DFT results

When the (110) APB in carborundum (space group #216) (after sliding sideways from the ideal structure) is calculated with DFT (r2SCAN) (remark: not checked against measurements), the fault energy is 2264 mJ/m².